An O atom (bonded to 3 Ga; 2.85 Å from the defect) at an O vacancy holding one H (charge +1; as H on metal; the missing O was bonded to 1 In and 2 Ga; nearest metals Ga at 1.7 Å, In at 2.2 Å, Ga at 2.4 Å, In at 3.2 Å and Ga at 3.6 Å) in amorphous oxide of In and Ga in the atomic ratio 1:2 was studied in DFT (r2SCAN) (remark: such values missed their lab check; a learned potential made the glass), where its oxygen-17 quadrupolar coupling C_Q equals 4.52 MHz and its electric-field-gradient (EFG) asymmetry η equals 0.71.
An O atom (bonded to 2 In and 1 Zn at 1.85 to 2.16 Å) in amorphous In-Ga-Zn oxide (In:Ga:Zn = 2:3:1) (defect-free, quenched sample 6) was studied in HSE06 on r2SCAN geometries (remark: such values missed their lab check; a learned potential made the glass), where its oxygen-17 quadrupolar coupling C_Q equals 5.37 MHz.
An O atom (bonded to 3 In; 3.51 Å from the defect) at interstitial H (charge -1; as a hydroxyl; nearest metals In at 2.5 Å, Ga at 2.6 Å, In at 2.6 Å, In at 2.7 Å and In at 3.3 Å) in amorphous oxide of In and Ga in the atomic ratio 2:1 was studied in HSE06 on r2SCAN geometries (remark: such values missed their lab check; a learned potential made the glass; metals trap two of the electrons, and in HSE06 such forms are almost never as stable as charge +1), where its oxygen-17 quadrupolar coupling C_Q equals 4.54 MHz.
An O atom (bonded to 2 Ga and 1 Zn; 3.73 Å from the defect) at an O vacancy holding one H (charge +1; as H on metal; the missing O was bonded to 2 Ga and 1 Zn; nearest metals Ga at 2.1 Å, Zn at 2.4 Å, Ga at 2.5 Å, Ga at 2.6 Å and Zn at 3.2 Å) in amorphous Ga-Zn oxide (Ga:Zn = 2:1) was studied in HSE06 on r2SCAN geometries (remark: such values missed their lab check; a learned potential made the glass), where its oxygen-17 quadrupolar coupling C_Q equals 3.79 MHz.
An O atom (bonded to 2 In, 1 Ga and 1 Zn; 2.63 Å from the defect) at interstitial H (charge -1; as a hydroxyl; nearest metals In at 2.6 Å, In at 2.6 Å, In at 2.6 Å, Ga at 2.7 Å and Zn at 2.9 Å) in a-In–Ga–Zn–O with cation ratio In:Ga:Zn = 5:1:6 was studied in DFT (r2SCAN) (remark: such values missed their lab check; a learned potential made the glass; it may ionize in a larger cell; metals trap two of the electrons, and in HSE06 such forms are almost never as stable as charge +1; includes a lasting rearrangement of the glass), where its oxygen-17 quadrupolar coupling C_Q equals 3.61 MHz and its electric-field-gradient (EFG) asymmetry η equals 0.59.
An O atom (bonded to 1 In and 3 Ga; 2.94 Å from the defect) at an O vacancy (charge 0; the missing O was bonded to 1 In and 2 Ga; nearest metals Ga at 1.8 Å, In at 1.8 Å, Ga at 2.6 Å, Ga at 3.3 Å and Ga at 3.3 Å) in amorphous In-Ga-Zn oxide (In:Ga:Zn = 1:4:1) was studied in LAK on r2SCAN geometries (remark: such values missed their lab check; a learned potential made the glass), where its oxygen-17 quadrupolar coupling C_Q equals 3.43 MHz.
Within DFT (r2SCAN), an O atom (bonded to 1 In, 2 Ga and 1 Zn at 1.92 to 2.18 Å) in a-In–Ga–Zn–O with cation ratio In:Ga:Zn = 1:2:1 (defect-free, quenched sample 8) (remark: such values missed their lab check; a learned potential made the glass) is found to have an oxygen-17 quadrupolar coupling C_Q of -1.25 MHz and an electric-field-gradient (EFG) asymmetry η of 0.27.
Within DFT (r2SCAN), an O atom (bonded to 3 In and 1 Ga at 1.91 to 2.46 Å) in a-In–Ga–Zn–O with cation ratio In:Ga:Zn = 3:1:1 (defect-free, quenched sample 5) (remark: such values missed their lab check; a learned potential made the glass) is found to have an oxygen-17 quadrupolar coupling C_Q of 3.65 MHz and an electric-field-gradient (EFG) asymmetry η of 0.58.
An O atom (bonded to 1 In and 2 Ga; 3.83 Å from the defect) (the higher in coupling of 2 such) at an O vacancy holding one H (charge +1; as H on metal; the missing O was bonded to 1 In, 1 Ga and 1 Zn; nearest metals Ga at 1.8 Å, In at 2.1 Å, Zn at 2.3 Å, Ga at 3.1 Å and In at 3.7 Å) in a-In–Ga–Zn–O with cation ratio In:Ga:Zn = 3:2:1 was studied in DFT (r2SCAN) (remark: such values missed their lab check; a learned potential made the glass), where its oxygen-17 quadrupolar coupling C_Q equals 5.75 MHz and its electric-field-gradient (EFG) asymmetry η equals 0.12.
Within HSE06 on r2SCAN geometries, an O atom (bonded to 2 In and 1 Zn at 1.92 to 2.14 Å) in a-In–Ga–Zn–O with cation ratio In:Ga:Zn = 2:1:2 (defect-free, quenched sample 6) (remark: such values missed their lab check; a learned potential made the glass) is found to have an oxygen-17 quadrupolar coupling C_Q of 4.73 MHz.
Within DFT (r2SCAN), an O atom (bonded to 3 Ga; 4.00 Å from the defect) at an O vacancy (charge +2; the missing O was bonded to 3 Ga; nearest metals Ga at 1.7 Å, Ga at 2.1 Å, Ga at 2.8 Å, Ga at 3.1 Å and Ga at 3.6 Å) in amorphous form of Ga$_2$O$_3$ (remark: such values missed their lab check; a learned potential made the glass; includes a lasting rearrangement of the glass) is found to have an oxygen-17 quadrupolar coupling C_Q of 5.76 MHz and an electric-field-gradient (EFG) asymmetry η of 0.42.
Within DFT (r2SCAN), an O atom (bonded to 2 In and 2 Zn; 2.58 Å from the defect) at an O vacancy holding one H (charge -1; as H on metal; the missing O was bonded to 4 In; nearest metals In at 2.0 Å, In at 2.2 Å, In at 2.3 Å, In at 2.6 Å and Zn at 3.5 Å) in amorphous oxide of In and Zn in the atomic ratio 2:1 (remark: such values missed their lab check; a learned potential made the glass; it may ionize in a larger cell; metals trap two of the electrons, and in HSE06 such forms are almost never as stable as charge +1) is found to have an oxygen-17 quadrupolar coupling C_Q of 3.13 MHz and an electric-field-gradient (EFG) asymmetry η of 0.59.
An O atom (bonded to 4 In; 3.94 Å from the defect) at an O vacancy (charge +2; the missing O was bonded to 2 In and 2 Zn; nearest metals Zn at 2.3 Å, In at 2.4 Å, In at 2.4 Å, Zn at 2.7 Å and In at 3.8 Å) in amorphous oxide of In and Zn in the atomic ratio 5:1 was studied in HSE06 on r2SCAN geometries (remark: such values missed their lab check; a learned potential made the glass), where its oxygen-17 quadrupolar coupling C_Q equals 2.63 MHz.
Within DFT (r2SCAN), an O atom (bonded to 3 Zn; to 4 Zn without the defect; 3.32 Å from the defect) at interstitial H (charge -1; as H on metal; nearest metals Zn at 1.7 Å, Zn at 1.7 Å, Ga at 2.9 Å, Zn at 3.2 Å and Zn at 3.2 Å) in amorphous oxide of Ga and Zn in the atomic ratio 1:5 (remark: such values missed their lab check; a learned potential made the glass; usually not the lowest form at this charge) is found to have an oxygen-17 quadrupolar coupling C_Q of 4.13 MHz and an electric-field-gradient (EFG) asymmetry η of 0.32.
Within HSE06 on r2SCAN geometries, an O atom (bonded to 3 Ga; 1.98 Å from the defect) at an O vacancy with two H 4.2 and 7.2 Å away (charge +2; as one H on metal and a hydroxyl; the missing O was bonded to 3 Ga; the metals nearest to the vacant site are Ga at 1.9 Å, Ga at 2.2 Å, Ga at 2.3 Å, Ga at 3.0 Å and Ga at 3.0 Å) in amorphous oxide of In and Ga in the atomic ratio 1:5 (remark: such values missed their lab check; a learned potential made the glass) is found to have an oxygen-17 quadrupolar coupling C_Q of 6.08 MHz.
Within DFT (r2SCAN), an O atom (bonded to 4 In; to 3 In without the defect; 3.63 Å from the defect) at interstitial H (charge -1; as H on metal; nearest metals Ga at 1.6 Å, In at 2.4 Å, In at 3.1 Å, In at 3.3 Å and Ga at 3.6 Å) in amorphous oxide of In and Ga in the atomic ratio 3:1 (remark: such values missed their lab check; a learned potential made the glass; usually not the lowest form at this charge; includes a lasting rearrangement of the glass) is found to have an oxygen-17 quadrupolar coupling C_Q of 2.79 MHz and an electric-field-gradient (EFG) asymmetry η of 0.56.